Simulation summary

## VTiGe2 in Immm
PET-MAD-S 1.6 (machine-learned potential) results
average volume per atom: 15 Å³ per atom

## Ga$_{10}$P$_{8}$SbAs in Pm
GFN1-xTB (tight binding) results
average volume per atom: 23 Å³ per atom

## CdHg$_{4}$S$_{5}$ in Imm2
PBEsol results
average volume per atom: 25 Å³ per atom

## Zn$_{6}$MoWN$_{8}$ in Pm
SevenNet-l3i5 (machine-learned potential) results
average volume per atom: 13 Å³ per atom